Q: What does DFT-HSE06 give for monoclinic Ca2MnBiO6 (space group #12)?
A: The magnetic moment is 0.4 μB per atom.